Computed values

Q: What does DFT (r2SCAN) give for a CuNi(101̄1) slab [P6₃/mmc, #194] (Cu-terminated, with Ni beneath)?
A: The vacuum work function is 4.8 eV.